hybrid DFT (HSE06) run on monoclinic hafnium oxide, tin-for-hafnium substitution complexed with a tin-for-hafnium substitution, charge -1, spin 1/2, about C1 symmetry, nucleus: Hf with 7 O at 2.06 to 2.24 Å, 4.0 Å from the atom with the most spin (remark: this charge is never the stable one; the isotropic part lacks core polarization) finished: Hf-177 isotropic HFCC = 9.07 MHz, dipolar ¹⁷⁷Hf hyperfine coupling constant T (A∥ = a_iso + 2T) = 0.90 MHz
r2SCAN on HSE06 geometries run on HZO (HfZrO₄) [Pc, monoclinic], aluminum-for-zirconium substitution complexed with an oxygen vacancy, polar orthorhombic phase, Hf and Zr in alternate (001) planes, charge 0, spin 1/2, on the O site with 2 Hf and 2 Zr at a mean 2.19 Å, about C1 symmetry, nucleus: Hf with 6 O at 2.03 to 2.23 Å, 3.52 Å from the atom with the most spin (remark: hardly checked against measurements for such a metal; the isotropic part lacks core polarization) finished: Hf-177 isotropic HFCC = 84.3 MHz, dipolar ¹⁷⁷Hf hyperfine coupling constant T (A∥ = a_iso + 2T) = 9.94 MHz
DD-PBE0 on HSE06 geometries run on hafnon (hafnium silicate), boron-for-silicon substitution complexed with a phosphorus-for-silicon substitution, charge -1, spin 1/2, about C1 symmetry, nucleus: Hf with 8 O at 2.11 to 2.27 Å, 3.48 Å from the atom with the most spin (remark: this charge is never the stable one; the isotropic part lacks core polarization) finished: Hf-177 isotropic HFCC = -6.81 MHz, dipolar ¹⁷⁷Hf hyperfine coupling constant T (A∥ = a_iso + 2T) = 0.32 MHz
r2SCAN on HSE06 geometries run on monoclinic zirconia [P2₁/c, monoclinic], carbon-for-oxygen substitution complexed with a hafnium-for-zirconium substitution, charge +1, spin 1/2, on the O site with 3 Zr at a mean 2.09 Å, about C1 symmetry, nucleus: Hf with 6 O at 2.08 to 2.27 Å and 1 C at 2.22 Å, part of the defect, 2.22 Å from the atom with the most spin (remark: the isotropic part lacks core polarization) finished: Hf-177 isotropic HFCC = -20.8 MHz, dipolar ¹⁷⁷Hf hyperfine coupling constant T (A∥ = a_iso + 2T) = 1.32 MHz